Computed values

Calculations on a Ga atom (bonded to 4 O; 3.12 Å from the defect) at interstitial H (charge -1; as a hydroxyl; nearest metals In at 2.6 Å, Zn at 2.6 Å, Ga at 3.0 Å, Ga at 3.0 Å and Ga at 3.1 Å) in amorphous InGaZnO4 of low density (5.24 g/cm³) with DFT-r2SCAN (remark: not checked against measurements; a learned potential made the glass; metals trap two of the electrons, and in HSE06 such forms are almost never as stable as charge +1; without the cell's charged background, about 0.2 eV higher per unit of positive charge; with the core hole its sign may differ) yield an initial-state Ga 1s binding-energy shift (relative to its element's mean in the defect-free film) of -0.04 eV and an initial-state Ga 1s binding-energy shift (relative to the same atom without the defect) of 0.04 eV.